First-principles data

When YMg$_2$Ga [P4/mmm] is calculated with r²SCAN, the nearest-neighbour spacing d(Mg–Mg) is 3.07 Å and the shortest Y–Ga bond length is 3.07 Å.
When Ce$_2$CuO$_2$Se$_2$ [P4$_2$/nmc] is calculated with r²SCAN, the shortest Ce–O bond length is 2.32 Å and the shortest Cu–Se bond length is 2.42 Å.